{"compound": "baddeleyite (ZrO2)", "system": "pair made of a H interstitial defect and a H interstitial defect (H_i–H_i), lowest-energy configuration for each charge state", "method": "DFT-HSE06", "remark": "not checked against measurements", "lowest principal value of the force dipole tensor at defect charge q = 0 (positive when it dilates the crystal) [eV]": 2.8, "middle principal value of the elastic dipole tensor Pij at q = 0 (positive = expands the crystal) [eV]": 3.4, "highest principal component of the elastic dipole tensor, P_max (charge state 0, positive for expansion of the host) [eV]": 7.2}
{"compound": "HfO2", "space_group": "Pca21", "system": "interstitial Ni, in the lowest form on its migration path", "method": "DFT-PBEsol", "remark": "the supercell may bias an open shell's anisotropy; not checked against measurements", "algebraically smallest eigenvalue of Pij, the elastic dipole tensor, in the +2 charge state with EF at the valence-band edge (positive if the crystal expands) [eV]": 9.1, "intermediate principal value of the elastic dipole tensor (positive = expansive) for charge state +2, Fermi level at the VBM [eV]": 11.1, "largest principal value of the elastic dipole tensor in charge state +2 with the Fermi level at the VBM (positive for lattice expansion) [eV]": 20.6}
{"compound": "β-Ga2O3", "space_group": "C2/m", "system": "Sb on Ga's site, in its lowest form at each charge", "method": "DFT-HSE06", "remark": "not checked against measurements", "algebraically smallest eigenvalue of Pij, the elastic dipole tensor, in the +2 charge state with EF at the valence-band edge (positive if the crystal expands) [eV]": 4.2, "intermediate principal value of the elastic dipole tensor (positive = expansive) for charge state +2, Fermi level at the VBM [eV]": 7.5, "largest principal value of the elastic dipole tensor in charge state +2 with the Fermi level at the VBM (positive for lattice expansion) [eV]": 7.9}
{"compound": "rutile SnO2", "space_group": "P42/mnm", "system": "pair made of a missing O atom and N at the O position (v_O–N_O), lowest-energy configuration for each charge state", "method": "DD-r2SCAN", "remark": "not checked against measurements", "algebraically smallest eigenvalue of Pij, the elastic dipole tensor, in the +1 charge state with EF at the valence-band edge (positive if the crystal expands) [eV]": -2.3, "intermediate principal value of the elastic dipole tensor (positive = expansive) for charge state +1, Fermi level at the VBM [eV]": 7.3, "largest principal value of the elastic dipole tensor in charge state +1 with the Fermi level at the VBM (positive for lattice expansion) [eV]": 9.1}
{"compound": "alpha-Al2O3", "space_group": "R-3c", "system": "Ru at the Al position (Ru_Al), lowest-energy configuration for each charge state", "method": "DFT-r2SCAN", "remark": "the supercell may bias an open shell's anisotropy; not checked against measurements", "lowest principal value of the force dipole tensor at defect charge q = 0 (positive when it dilates the crystal) [eV]": 10.0, "middle principal value of the elastic dipole tensor Pij at q = 0 (positive = expands the crystal) [eV]": 10.8, "highest principal component of the elastic dipole tensor, P_max (charge state 0, positive for expansion of the host) [eV]": 10.8}
{"compound": "MgO", "system": "pair made of a missing O atom and a missing O atom (v_O–v_O), lowest-energy configuration for each charge state", "method": "DFT-r2SCAN", "remark": "the supercell may bias an open shell's anisotropy; not checked against measurements", "algebraically smallest eigenvalue of Pij, the elastic dipole tensor, in the +1 charge state with EF at the valence-band edge (positive if the crystal expands) [eV]": 4.0, "intermediate principal value of the elastic dipole tensor (positive = expansive) for charge state +1, Fermi level at the VBM [eV]": 5.0, "largest principal value of the elastic dipole tensor in charge state +1 with the Fermi level at the VBM (positive for lattice expansion) [eV]": 5.5}
{"compound": "L12 Al3Sc", "system": "Cu at the Al position (Cu_Al)", "method": "RPBE", "remark": "not checked against measurements", "lowest eigenvalue of the elastic dipole tensor (positive for lattice expansion) [eV]": -2.5, "intermediate eigenvalue of the elastic dipole tensor (positive for lattice expansion) [eV]": -1.4, "highest principal component of the elastic dipole tensor, P_max (positive for expansion of the host) [eV]": -1.4}
{"compound": "zinc-blende SiGe", "space_group": "F-43m", "system": "interstitial Mn, an ordered alloy, in its lowest form at each charge", "method": "DFT-r2SCAN", "remark": "the spin is unsure; not checked against measurements", "lowest principal value of the force dipole tensor at defect charge q = 0 (positive when it dilates the crystal) [eV]": 1.8, "middle principal value of the elastic dipole tensor Pij at q = 0 (positive = expands the crystal) [eV]": 1.8, "highest principal component of the elastic dipole tensor, P_max (charge state 0, positive for expansion of the host) [eV]": 4.2}